DFT results

Al6Sb5As (P31m) | PBE0@PBE | calculated energy band gap: 2.20 eV
MgCdB4H16 (Cmm2) | PBE0 | calculated energy band gap: 6.55 eV
CdBeSeTe (P3m1) | PBE0@PBE | calculated energy band gap: 2.67 eV
Pd3Ag (I4/mmm), (100) surface, 5.8 Å film | GGA-PBEsol | calculated energy band gap: 0.00 eV
Pb2ZrHfO6 (I4/m) | optB88-vdW | calculated energy band gap: 2.24 eV
(10-10) HfTi2N3 surface (P-3m1), film thickness 7.9 Å | BLYP | calculated energy band gap: 0.00 eV
(100) B3Sb2As surface (Imm2), film thickness 3.6 Å | r²SCAN | calculated energy band gap: 1.14 eV
(10-11) hexagonal-diamond Ge surface, 10.7 Å film with H-terminated surfaces | HSE | calculated energy band gap: 1.35 eV
(010) ZrS2 surface (P21/c), film thickness 9.5 Å | PBE0@PBE | calculated energy band gap: 2.43 eV [observed: bulk ZrS2 (phase not stated): band gap 1.68 eV (indirect)]
(010) Ge2N2O surface (Cmc21), film thickness 8.8 Å | HSE06@PBE | calculated energy band gap: 2.90 eV
InGaAl2Sb4 (Pm) | GGA-PBEsol | calculated energy band gap: 0.19 eV
(100) ZrO2 surface (P42/nmc), film thickness 9.0 Å | HSE06@PBE | calculated energy band gap: 4.89 eV [observed: bulk ZrO2 (tetragonal, P42/nmc): band gap 5.8 eV]